According to GGA-PBEsol, YMoSi (P4/nmm, No. 129) has a magnetization M of 0.01 μB per atom.
At the GGA-PBEsol level, SrNiSi₂ (R3̄m, No. 166) shows a C13 of 40.63 GPa, a C33 of 118.2 GPa, a C44 of 52.39 GPa, an unscreened plasma energy averaged over polarisation directions of 4.576 eV, a basal-plane Drude plasma energy ħω_p of 5.041 eV and a Drude plasma energy ħω_p along the c axis of 3.465 eV.